Within PET-OMat-S+D3(BJ) (machine-learned potential), orthorhombic AsIrTe (Pmn2₁, #31) is found to have a lowest q = 0 optical phonon frequency ν_opt (minus sign if imaginary) of 94.31 cm-1. The (1 0 0) surface of orthorhombic O₄PtSn (Cmmm, #65) (6.5 Å thick layer) was studied in rSCAN, where its electron affinity equals 6.3 eV. Within PBEsol, Sn incorporated on the As sublattice in ThCr2Si2-type As₂Rh₂Sr (1-in-10 replacement) is found to have a density of states N(E) averaged over approximately E_F ± 0.4 eV of 0.645 states/eV per atom. Within PBEsol, a neutral La-site vacancy (site 1 of 2) in monoclinic As₄La₂ScZr (P2/m, #10) (32 atoms/cell) is found to have a density of states N(E) averaged over approximately E_F ± 0.4 eV of 0.230 states/eV per atom. The (010) surface of V3W2Mo3 (Immm) (10.9 Å film) was studied in N12, where its calculated band gap E_g equals 0.0 eV. Within PBEsol, a (110) film of LaYRuCu (about 7 Å thick, with Au for the outermost Cu) is found to have a density of states N(E) averaged over approximately E_F ± 0.2 eV of 0.643 states/eV per atom. Within r²SCAN, the (010) surface of FrCuAs (C2/m) (6.2 Å film) is found to have a mean NN distance of 2.713 angstrom, a vertical distance between the film's topmost and bottommost nuclei of 5.306 angstrom and a min. internuclear distance of 2.257 angstrom. The (0 1 0) surface of monoclinic AlAs₃In₄Sb₂ (Cm, #8) (8.7 Å thick layer) was studied in HSE06, where its electron affinity equals 3.7 eV. Within rVV10, monoclinic Se₃Zr (P2₁/m, #11) (remark: doubtful: the result may have an error that comes from the set-up or the analysis) is found to have a density of states N(E) averaged over approximately E_F ± 0.4 eV of 0.114 states/eV per atom. Within PET-OMat-S (machine-learned potential), trigonal MgS₄Se₄Zn₇ (P3m1, #156) is found to have an elastic stiffness c44 of 22.31 GPa and a Poisson's ratio ν_H in the Hill approximation of 0.305. The (1 1 0) surface of tetragonal MoO₂ (6.5 Å thick layer) was studied in HSE06, where its vacuum work function equals 5.0 eV. In the lab, MoO2 (P21/c) shows a work function of 5.9 eV (photoemission spectroscopy). tetragonal HfMg₃Sc₄ (P4/mmm, #123) was studied in MGGAC, where its density of states N(E) averaged over approximately E_F ± 0.2 eV equals 0.759 states/eV per atom. Within r²SCAN+SOC, the (10-10) surface of trigonal Ge₂SiSn (P-3m1, #164) (7.1 Å slab, dangling bonds saturated with H) is found to have an ionization energy of 4.6 eV. The (1 0 0) surface of tetragonal FNbO₃Rb₂ (I4mm, #107) (6.0 Å thick layer) was studied in PBEsol, where its calculated band gap E_g equals 1.2 eV. Within r²SCAN, a sheet of NbSn3S8 (C2/m) (1 layer) (remark: doubtful: it includes the strain energy of another functional's geometry) is found to have a heat of formation of -0.6 eV/atom. The (1 0 0) surface of tetragonal AgAlZr (I4mm, #107) (10.6 Å thick layer) was studied in optPBE-vdW, where its calculated band gap E_g equals 0.0 eV. Within PBEsol, P incorporated on the N sublattice in rhombohedral AsCdNTh (R-3m, #166) (1-in-8 replacement) is found to have a substitution energy of 2.1 eV. Al incorporated on the As sublattice (4-fold site) in orthorhombic As₃MgRh₄Sr₂ (C222, #21) (1-in-9 replacement) was studied in r²SCAN, where its a-axis lattice constant equals 5.910 angstrom, its cell length b equals 5.910 angstrom, its unit cell dimension c equals 10.76 angstrom, its mean dopant–neighbour distance over the 4 closest atoms equals 2.548 angstrom and its relative change in volume per atom equals 0.360 %. A neutral Ge-on-Mo antisite defect in tetragonal GeMoSi₃W (P4mm, #99) (24 atoms per supercell, pure elements as reference) was studied in PBEsol, where its formation energy equals 5.2 eV. The (0 1 0) surface of monoclinic InPt₂Y (P2₁/m, #11) (8.7 Å thick layer) was studied in HSE06 (remark: doubtful: it includes the strain energy of another functional's geometry), where its E_surf equals 1.4 J m-2. Within HSE06+D3, an atomically thin sheet of rhombohedral HSe₂Ta (R3m, #160) (3-layer stack) is found to have a calculated band gap E_g of 2.5 eV. Within r²SCAN, the (1 0 0) surface of tetragonal Au₂GaLaSi (P4/nmm, #129) (6.5 Å thick layer) is found to have a mean NN distance of 2.645 angstrom, a vertical distance between the film's topmost and bottommost nuclei of 4.865 angstrom and a min. internuclear distance of 2.420 angstrom. Within HSE06, O incorporated on the C sublattice in tetragonal C₂La₃N₃Rh₂ (I4/mmm, #139) (1-in-10 replacement) is found to have a density of states N(E) averaged over approximately E_F ± 0.4 eV of 0.199 states/eV per atom. Within LDA, the (010) surface of Ba2SrS3 (Immm) (9.3 Å film) is found to have an ionization energy of 4.5 eV.